DD-PBE0 on HSE06 geometries predicts that the Sc–Si complex (Sc_Hf–Si_Hf) in monoclinic hafnium(IV) oxide (charge 0, spin 1/2, about C1 symmetry, nucleus: Hf with 7 O at 2.02 to 2.33 Å, 3.54 Å from the atom with the most spin) (remark: a lower, rearranged state exists; the isotropic part lacks core polarization) has an isotropic ¹⁷⁷Hf hyperfine coupling a of -9.18 MHz and an axial ¹⁷⁷Hf hyperfine coupling b (A∥ = a + 2b) of 0.70 MHz.